When YScCu3 (Cmcm) is calculated with r²SCAN, the Y-4d N(EF) per eV per Y atom is 0.88, the Sc-3d N(EF) per eV per Sc atom is 1.23 and the Cu-3d N(EF) per eV per Cu atom is 0.074.

We ran r2SCAN+rVV10 on monoclinic Br8 Cs2 Rb1 U1 (P2/m, #10) and found that its magnetization is 0.023 T.

When orthorhombic Ag2 Al1 Se4 Sr1 (I222, #23) is calculated with r2SCAN+rVV10, the electric field gradient Vzz at Ag is 8.00 ×10²¹ V/m², the asymmetry parameter η of the Ag EFG tensor is 0.78, the electric field gradient Vzz at Sr is -1.77 ×10²¹ V/m², the asymmetry parameter η of the Sr EFG tensor is 0.24, the Sr quadrupolar coupling constant CQ (absolute value) is 13.1 MHz and the highest Sr NQR frequency is 2.17 MHz.

When trigonal Cl6 Pu1 Sr1 Tl1 (P-31c, #163) is calculated with r2SCAN+rVV10, the magnitude of the Pu spin magnetic moment with spin-orbit coupling is 4.55 μB and the total ms (with SOC) is 4.86 μB per formula unit.

When ScPd2Si (Cmcm) is calculated with r²SCAN, the unscreened Drude plasma energy is 3.86 eV, the smallest principal value of unscreened ħω_p is 2.87 eV, the lowest plasmon energy is 16.91 eV, the opaque-surface solar absorptance α_sol is 46 %, the daylight transmittance of a 10 nm film is 25 % and the width of the photon-energy range with hyperbolic dispersion is 0.00 eV.

When Hf2Ni2P3 (C2/m) is calculated with r²SCAN, the imaginary part of the dielectric constant due to interband transitions at 0.5 eV is 55, the imaginary part of the dielectric constant due to interband transitions at 0.75 eV is 43, the imaginary part of the dielectric constant due to interband transitions at 1 eV is 33, the imaginary part of the dielectric constant due to interband transitions at 1.25 eV is 29, the imaginary part of the dielectric constant due to interband transitions at 1.5 eV is 24 and the imaginary part of the dielectric constant due to interband transitions at 2 eV is 16.

When orthorhombic Sc1 Se3 Y1 (Pnma, #62) is calculated with r²SCAN, the energy offset between the first and second valence bands is 0.10 eV.

When Y2Cr2O7 (I41/a) is calculated with r2SCAN+U, the V/N is 11.2 Å³ per atom.